Computed values

[PBEsol] Ti3Se4 in P63/m, Y atom occupying a Ti lattice site (Y_Ti), 1/12 substitution: substitution energy = -0.33 eV